DFT results

formula & space group & system & theory & remark & surface energy [J/m²] \\
\hline
Sr2CaMg3 & P4/mmm & (110) surface, 5.7 Å film & MACE-MPA-0 (machine-learned potential) & - & 0.42 \\
Y2GeSb & Cmcm, No. 63 & (001) facet, 6.1 Å film & GGA-PBEsol & - & 1.21 \\
LaBa3O4 & C2/m, No. 12 & (010) facet, 7.5 Å film & vdW-DF-cx & doubtful: it includes the strain energy of another functional's geometry & 1.18 \\
BiScS3 & P21/m, No. 11 & (100) facet, 18.3 Å film & HSE & - & 0.59 \\